DFT results

Compound, Case, Method, Remark, Result
Al(CH3)ClF* → AlClF* + CH3* on Al/Ru-terminated RuAl(110), -, rev-vdW-DF2, -, "breaking Al-C bond distance at the TS 2.31 Å; ν_imag of the transition state (magnitude, slab frozen) 130 1/cm; net adsorbate charge at the transition state from Bader analysis 0.12 e; ZPE(TS) − ZPE(reactant state) -0.02 eV"
the reaction Al(CH3)3* → Al(CH3)2* + CH3* on Al/Rh-terminated RhAl(110) precovered with 11.9 F per nm², 1.01 nm² cell, rev-vdW-DF2, the layer has a lower arrangement that the search missed; the saddle has no imaginary mode on a rigid slab; the surface itself rearranges; counts from the reactant's rearranged layer; may include a further rebuilding of the surface, breaking Al-C bond distance at the TS 3.02 Å; net adsorbate charge at the transition state from Bader analysis 1.08 e; ZPE(TS) − ZPE(reactant state) -0.01 eV